At the PBEsol+SOC level, the (100) surface of Fe4Pt2Pd3 (C2/m) (8.0 Å film) shows a DOS near EF (about ±0.2 eV) of 1.092 states/eV per atom, a largest local spin magnetic moment μ_spin of 3.132 Bohr magnetons and a magnitude of the largest atomic orbital magnetic moment of 0.145 Bohr magnetons.
According to r2SCAN+SOC, the (10-11) surface of Ag4In (R-3m) (7.7 Å film) has a DOS near EF (about ±0.2 eV) of 0.325 states/eV per atom.
According to HISS, a Fe2PtPdNi2(1 1 0) slab (P4/mmm) (slab thickness = 7.4 Å) has a DOS near EF (about ±0.2 eV) of 0.212 states/eV per atom, a spin polarisation in the vicinity of the Fermi level of -14.01 % and a largest local spin magnetic moment μ_spin of 3.440 Bohr magnetons.
According to r²SCAN, a LaNiAu2(1 1 0) slab (Cmcm) (slab thickness = 11.5 Å) has a DOS near EF (about ±0.2 eV) of 0.545 states/eV per atom.
According to r²SCAN, CaTaGe (P4/nmm) has a DOS near EF (about ±0.2 eV) of 0.471 states/eV per atom.
At the HSE level, a Ba3MnN3(0001) slab (P63/m) (slab thickness = 10.9 Å) shows a DOS near EF (about ±0.2 eV) of 0.189 states/eV per atom, a spin polarisation in the vicinity of the Fermi level of 91.06 % and a largest local spin magnetic moment μ_spin of 1.814 Bohr magnetons.
At the SCAN+rVV10 level, the (110) surface of VMoFe2 (P4/mmm) (5.8 Å film) (remark: doubtful) shows a DOS near EF (about ±0.2 eV) of 0.887 states/eV per atom, a spin polarisation in the vicinity of the Fermi level of -34.17 % and a largest local spin magnetic moment μ_spin of 2.295 Bohr magnetons.
At the HISS level, a (100) film of CaCo2Si2 (about 10 Å thick, with Ni for the outermost Co) shows a DOS near EF (about ±0.2 eV) of 0.271 states/eV per atom.
At the HSEsol level, the (11-20) surface of AuCu2Sn3 (R-3) (7.3 Å film) shows a DOS near EF (about ±0.2 eV) of 0.425 states/eV per atom.
At the HSE level, the (101) surface of MgPd5Al4 (P4/mmm) (8.9 Å film) shows a DOS near EF (about ±0.2 eV) of 0.301 states/eV per atom.
At the r²SCAN level, a tin monoarsenide(1 0 0) slab (I4mm) (slab thickness = 9.9 Å) shows a DOS near EF (about ±0.2 eV) of 0.580 states/eV per atom.
At the GGA-PBEsol level, a Ca2Ag(1 0 0) slab (I4/mmm) (slab thickness = 9.2 Å) (remark: doubtful) shows a DOS near EF (about ±0.2 eV) of 0.861 states/eV per atom.
According to GGA-PBEsol, an YAu2In(10-10) slab (P63/mmc) (slab thickness = 12.2 Å) (remark: doubtful) has a DOS near EF (about ±0.2 eV) of 0.542 states/eV per atom.
According to HISS, a V3B4(0 1 0) slab (Immm) (slab thickness = 4.5 Å) has a DOS near EF (about ±0.2 eV) of 0.277 states/eV per atom.
According to r²SCAN, a Sr2Cu(1 0 1) slab (I4/mcm) (slab thickness = 7.7 Å) has a DOS near EF (about ±0.2 eV) of 0.716 states/eV per atom.
According to TM, a tantalum dihydride(1 1 1) slab (Fm-3m) (slab thickness = 10.4 Å) has a DOS near EF (about ±0.2 eV) of 0.458 states/eV per atom.
At the HSE level, a TaPt(1 0 0) slab (Pmma) (slab thickness = 11.5 Å) shows a DOS near EF (about ±0.2 eV) of 0.785 states/eV per atom.
According to GGA-PBEsol, YCuBC (P4/nmm) has a DOS near EF (about ±0.2 eV) of 0.273 states/eV per atom, a G_VRH of 87.39 GPa, a Hill Young's modulus EH of 219.3 GPa, a C11 of 259.8 GPa, a C12 of 106.9 GPa and a C13 of 85.14 GPa.
At the HSE level, Co4Ga3Ge (P4/mmm) shows a DOS near EF (about ±0.2 eV) of 0.304 states/eV per atom, a spin polarisation in the vicinity of the Fermi level of -10.07 % and a largest local spin magnetic moment μ_spin of 1.026 Bohr magnetons.
At the HISS level, a SrPt2CuGa(1 0 0) slab (I-4m2) (slab thickness = 4.2 Å) shows a DOS near EF (about ±0.2 eV) of 0.301 states/eV per atom.
According to HSE12+SOC, a BaZn2AlSn(1 0 0) slab (I4mm) (slab thickness = 4.6 Å) has a DOS near EF (about ±0.2 eV) of 0.376 states/eV per atom.
According to LDA+U, TbAg2Si2 (I4/mmm) has a DOS near EF (about ±0.2 eV) of 0.213 states/eV per atom, a spin polarisation in the vicinity of the Fermi level of 2.20 % and a largest local spin magnetic moment μ_spin of 5.949 Bohr magnetons.
According to r²SCAN, a MnFeCoNi(11-20) slab (P3m1) (slab thickness = 6.1 Å) has a DOS near EF (about ±0.2 eV) of 0.652 states/eV per atom, a spin polarisation in the vicinity of the Fermi level of -55.15 % and a largest local spin magnetic moment μ_spin of 4.200 Bohr magnetons.
According to LDA, a sheet of NbWSnS6 (Cm) (1 layer) has a DOS near EF (about ±0.2 eV) of 0.397 states/eV per atom.
At the HSE level, a Ba2SnBi2(0 1 0) slab (Immm) (slab thickness = 11.1 Å) shows a DOS near EF (about ±0.2 eV) of 0.432 states/eV per atom.
At the GGA-PBEsol level, a Ti3MoPt(0 0 1) slab (Cmcm) (slab thickness = 8.8 Å) shows a DOS near EF (about ±0.2 eV) of 0.797 states/eV per atom.
At the GGA-PBEsol level, a (110) film of Mg3PdZn (about 9 Å thick (on the ordered crystal's own axes), with In for the outermost Mg) shows a DOS near EF (about ±0.2 eV) of 0.379 states/eV per atom.
According to LDA, a CoAuAgSn2(11-20) slab (P3m1) (slab thickness = 8.7 Å) has a DOS near EF (about ±0.2 eV) of 0.758 states/eV per atom, a spin polarisation in the vicinity of the Fermi level of -21.89 % and a largest local spin magnetic moment μ_spin of 0.995 Bohr magnetons.
According to HSE, a Pd2Ni2Zn3(10-11) slab (R-3m) (slab thickness = 7.0 Å) has a DOS near EF (about ±0.2 eV) of 0.342 states/eV per atom.
According to HSE, a barium iridium trioxide(10-10) slab (P63mc) (slab thickness = 19.8 Å) has a DOS near EF (about ±0.2 eV) of 0.298 states/eV per atom.
According to r²SCAN, a Fe2Pd6Ag(1 0 0) slab (C2/m) (slab thickness = 8.1 Å) has a DOS near EF (about ±0.2 eV) of 0.506 states/eV per atom, a spin polarisation in the vicinity of the Fermi level of -39.93 % and a largest local spin magnetic moment μ_spin of 3.440 Bohr magnetons.
According to GGA-PBEsol, Ti2MoNi (P4/mmm) has a DOS near EF (about ±0.2 eV) of 0.924 states/eV per atom, a G_VRH of 50.33 GPa, a Hill Young's modulus EH of 137.8 GPa, a C11 of 256.7 GPa, a C12 of 164.8 GPa and a C13 of 112.1 GPa.